Simulation summary

Compound	Symmetry	Method	Remark	Result
ordered Ba0.5Ca0.5ZnAg	P-3m1	PBEsol	-	bulk modulus 42 GPa
LaAuOSe	P4/nmm	r2SCAN+D3(BJ)	without LO-TO splitting	highest phonon wavenumber at q = 0 (without LO–TO splitting) 428 cm^-1